Calculated properties

NO(ads) on Ir(100) by r2SCAN+rVV10//rev-vdW-DF2 (remark: the same calculation in rev-vdW-DF2 missed its lab check on binding energies) -> harmonic Gibbs free energy of adsorption at 10 Pa and 200 °C -1.42 eV, harmonic Gibbs free energy of adsorption at 10 Pa and 300 °C -1.17 eV, harmonic Gibbs free energy of adsorption at 10 Pa and 400 °C -0.93 eV
SiI3N(C(CH3)(NCH3))(CH3) adsorbed on Ni/Si-terminated NiSi(010) (axes b < a < c) by r2SCAN+rVV10//rev-vdW-DF2 (remark: the same calculation in rev-vdW-DF2 missed its lab check on binding energies; a lower, chelated state may have been missed) -> harmonic Gibbs free energy of adsorption at 10 Pa and 200 °C -0.60 eV, harmonic Gibbs free energy of adsorption at 10 Pa and 300 °C -0.25 eV, harmonic Gibbs free energy of adsorption at 10 Pa and 400 °C 0.10 eV
Ni(dmap)2 adsorbed on Al-terminated Ni2Al3(10-11), dmap: 1-dimethylamino-2-propoxide by r2SCAN+rVV10//rev-vdW-DF2 (remark: the same calculation in rev-vdW-DF2 missed its lab check on binding energies) -> harmonic Gibbs free energy of adsorption at 10 Pa and 200 °C -4.00 eV, harmonic Gibbs free energy of adsorption at 10 Pa and 300 °C -3.70 eV, harmonic Gibbs free energy of adsorption at 10 Pa and 400 °C -3.40 eV
Al(C₂H₅)Cl₂ on the Al/Cu-terminated η2-CuAl(001) surface, with a the longest and b the shortest cell axis by optB88-vdW//rev-vdW-DF2 (remark: the same calculation in rev-vdW-DF2 missed its lab check on binding energies) -> harmonic Gibbs free energy of adsorption at 10 Pa and 200 °C -0.85 eV, harmonic Gibbs free energy of adsorption at 10 Pa and 300 °C -0.57 eV, harmonic Gibbs free energy of adsorption at 10 Pa and 400 °C -0.30 eV
CH₃Br on a ScSi(010) surface terminated by both Sc and Si atoms (indexed with c < a < b) by rev-vdW-DF2 (remark: this method missed its lab check on binding energies) -> harmonic Gibbs free energy of adsorption at 10 Pa and 200 °C 0.36 eV, harmonic Gibbs free energy of adsorption at 10 Pa and 300 °C 0.57 eV, harmonic Gibbs free energy of adsorption at 10 Pa and 400 °C 0.78 eV
HCHO adsorbed on Ti₅Si₃(0001) exposing both Si and Ti atoms by RPBE//rev-vdW-DF2 (remark: the same calculation in rev-vdW-DF2 missed its lab check on binding energies; the program warned about an electronic state) -> harmonic Gibbs free energy of adsorption at 10 Pa and 200 °C -0.94 eV, harmonic Gibbs free energy of adsorption at 10 Pa and 300 °C -0.68 eV, harmonic Gibbs free energy of adsorption at 10 Pa and 400 °C -0.42 eV
AlH2(iPr-amd) adsorbed on Al/Cu-terminated θ-CuAl2(101), iPr-amd: N,N'-diisopropylacetamidinate by optB88-vdW//rev-vdW-DF2 (remark: the same calculation in rev-vdW-DF2 missed its lab check on binding energies) -> harmonic Gibbs free energy of adsorption at 10 Pa and 200 °C 0.09 eV, harmonic Gibbs free energy of adsorption at 10 Pa and 300 °C 0.40 eV, harmonic Gibbs free energy of adsorption at 10 Pa and 400 °C 0.70 eV
Al(EtCp)Cl2 adsorbed on Al/Ru-terminated RuAl(110) by optB88-vdW//rev-vdW-DF2 (remark: the same calculation in rev-vdW-DF2 missed its lab check on binding energies; an adsorbate's ring lies on the surface, and has nearly left its metal) -> harmonic Gibbs free energy of adsorption at 10 Pa and 200 °C -1.86 eV, harmonic Gibbs free energy of adsorption at 10 Pa and 300 °C -1.54 eV, harmonic Gibbs free energy of adsorption at 10 Pa and 400 °C -1.23 eV